DFT results

[r2SCAN with HSE06 band edges] Ca3Na2O16Si6 (space group #2), Mg_{Na}, site 2i at 0.1 0.37 0.02, in the growth that favours it most (remark: further charges may be stable): E_form at the VBM (q = +1) = -3.54 eV, E_form at the VBM (q = -1) = 7.66 eV
[r2SCAN with HSE06 band edges] La2ZnTiO6 (space group P21/c), Ti vacancy, in the growth that favours it most: E_form at the VBM (q = +4) = 1.67 eV, E_form at the VBM (q = +1) = 4.45 eV, E_form at the VBM (q = 0) = 5.46 eV, E_form at the VBM (q = -2) = 7.95 eV, E_form at the VBM (q = -4) = 10.59 eV
[r2SCAN] CoP3 (space group Im-3), (211) surface, ending in P over P and P: electron work function = 5.18 eV
[r2SCAN] mitscherlichite (K2CuCl4·2H2O), (110) surface, outermost layer half a layer of K, subsurface Cl: sphere-integrated magnetisation of the outermost copper atoms = 0.66 μ_B
[r2SCAN+rVV10 with HSE06 band edges] Rb2S4SrTh (space group #10), V_{Th}, in the growth that favours it most (remark: further charges may be stable): E_form at the VBM (q = +4) = 1.55 eV, E_form at the VBM (q = +3) = 1.79 eV, E_form at the VBM (q = +2) = 1.41 eV, E_form at the VBM (q = +1) = 2.11 eV, E_form at the VBM (q = 0) = 3.12 eV, E_form at the VBM (q = -1) = 5.07 eV
[DD-RSH-CAM] ordered Sn0.75Ge0.25O2 (space group #71), Ge_{Sn}, site 4f at 0.25 0.5 0: (2+/1+) thermodynamic transition level above the valence band edge = 1.24 eV, (2+/1+) thermodynamic transition level below the conduction band edge = 2.97 eV, (1+/0) thermodynamic transition level above the valence band edge = 1.66 eV, (1+/0) thermodynamic transition level below the conduction band edge = 2.55 eV
[r2SCAN] ordered Hf0.5Zr0.5O2 (space group #7), La_{Hf}-W_{Hf} complex, an ordered alloy (remark: some electrons of La_Hf–W_Hf(-4) may be the host's own; some electrons of La_Hf–W_Hf(-5) may be the host's own; La_Hf–W_Hf(-5) may not be converged): (4-/5-) thermodynamic transition level above the valence band edge = 4.47 eV
[PBE0] α-quartz silica, Ga_{Si}-Ga_{Si} complex (remark: the host may rearrange around Ga_Si–Ga_Si(+1)): (1+/0) thermodynamic transition level above the valence band edge = 0.66 eV
[r2SCAN+rVV10] Pb0.25Mn0.75Se (space group Fm-3m), random alloy: mixing energy = 57.6 meV/atom, regular solution parameter Ω = 0.615 eV per shared site, ρ_calc = 6.47 g/cm3, departure of the cell volume from Vegard's law (positive if larger) = 1.5 %
[r2SCAN] CuGa4Ir3Sr2 (space group #115), (100) surface, outermost layer SrIrCuGa2, subsurface SrIr2Ga2: electron work function = 3.54 eV
[r2SCAN+rVV10] AtHfN (space group #59): mean atomic volume = 24.8 Å³ per atom
[r2SCAN+rVV10] AgCuIn2Se2Te2 (space group #5), (110) surface, outermost layer Te, subsurface In, from the bulk band edges: valence band maximum below the vacuum level = 5.08 eV
[r2SCAN] Ba2ZnF6 (space group I4/mmm), (103) surface, ending in half a plane of F over F and F, from the bulk band edges: valence band maximum below the vacuum level = 7.27 eV
[r2SCAN] marcasite-type iron diselenide (space group #58), (101) surface, outermost layer Se, subsurface Fe, from the bulk band edges: electron affinity (EA) = 4.18 eV
[r2SCAN+U] Mn2O8SnSr2 (space group #12), (100) surface, outermost layer Sr, subsurface 4 O: mean in-plane tensile surface stress = -0.3 N/m
[r2SCAN] O3PdSr2 (space group #71), (101) surface, outermost layer Sr, subsurface O, from the bulk band edges: valence band maximum below the vacuum level = 2.30 eV
[HSE06] Sr3V2H2O5 (space group Immm), (103) surface, ending in H over O, Sr and VO, from the bulk band edges: valence band maximum below the vacuum level = 4.29 eV
[r2SCAN with HSE06 band edges] zircon-type yttrium orthovanadate, Vac_{V} (remark: further charges may be stable): unpaired-electron count n_unp at a net charge of +3 = 0.00, unpaired-electron count n_unp at a net charge of +2 = 1, unpaired-electron count n_unp at a net charge of +1 = 0.00, unpaired-electron count n_unp at a net charge of -1 = 0.00, unpaired-electron count n_unp at a net charge of -3 = 0.00, unpaired-electron count n_unp at a net charge of -5 = 0.00
[r2SCAN] pseudowollastonite-type strontium metasilicate, (11-1) surface, outermost layer half a layer of O, subsurface SiO, half a layer of O and Sr, from the bulk band edges: valence band maximum below the vacuum level = 7.13 eV
[HSE06] monoclinic zirconia (space group #14), Al_{Zr}-Mg_{Zr} complex (remark: the host may rearrange around Al_Zr–Mg_Zr(+2); another spin is within 0.1 eV): net spin moment at charge +2 = 3 μ_B
[r2SCAN+U+rVV10] Cl4VZn (space group #10): layer height h from lowest to highest nucleus = 2.76 angstrom, lattice strain on going from bulk to free-standing monolayer = 0.0 %, interlayer distance in the bulk crystal = 5.78 angstrom, min. interlayer contact length = 3.67 angstrom
[r2SCAN] Ni3Pt0.25Al0.75 (space group #221), disordered solid solution: mean abs. μ_spin in Ni spheres = 0.48 μ_B, mean abs. μ_spin in Pt spheres = 0.33 μ_B
[HSE06] carbon (C) (space group #227), Pt_{C}: zero-phonon line for electron capture in charge state +1 = 2.84 eV, lattice relaxation energy for electron capture by the +1 charge state = 0.30 eV, average phonon energy for electron capture in charge state +1 = 85 meV, classical barrier height E_b for radiationless electron capture at defect charge +1 = 5.31 eV, emission peak energy for radiative electron capture in charge state +1 = 2.54 eV, free-to-bound emission linewidth at 300 K (electron capture in charge state +1) = 0.39 eV
[r2SCAN] L12 TiZn3 (space group Pm-3m), (110) surface, ending in half a plane of Zn over TiZn: sphere-integrated magnetisation of the outermost titanium atoms = 1.17 μ_B
[HSE06] La0.5Y0.5VO3 (space group #14), disordered solid solution: calculated bandgap energy = 2.59 eV
[r2SCAN with HSE06 band edges] Ca5O6Sr (space group #12), N_{O}, site 4i at 0.26 0 0.74, in the growth that favours it most (remark: further charges may be stable): midgap formation energy = 1.09 eV
[r2SCAN with HSE06 band edges] Sr2NdTaO6 (space group P21/c), Sr vacancy (remark: 4f levels left out): (1-/2-) thermodynamic transition level above the valence band edge = 1.28 eV, (1-/2-) thermodynamic transition level below the conduction band edge = 3.99 eV
[r2SCAN] CrFe6Ge (space group #123), (101) surface, outermost layer CrGe, subsurface 2 Fe: electron work function = 4.18 eV
[r2SCAN+rVV10] Mg0.75Zn0.25Se (space group #186), disordered solid solution: mixing energy = 10.0 meV/atom, regular solution parameter Ω = 0.107 eV per shared site, ρ_calc = 3.75 g/cm3, departure of the cell volume from Vegard's law (positive if larger) = 0.0 %
[r2SCAN with HSE06 band edges] CuSe2Y (space group #12), H_{i}: ZPL (h⁺ capture at q = 0) = 1.04 eV, E_rel (h⁺ capture at q = 0) = 0.84 eV
[DD-RSH-CAM] B2InO6Sc (space group #148), Sn_{In}: (1+/1-) thermodynamic transition level above the valence band edge = 5.43 eV, (1+/1-) thermodynamic transition level below the conduction band edge = 2.21 eV
[r2SCAN+rVV10] Cl6Cs2LiLu (space group #225), (110) surface, outermost layer half a layer of Cl, subsurface Cs2LiLuCl2: Δz of surface Cl (positive away from the slab center) = -0.04 angstrom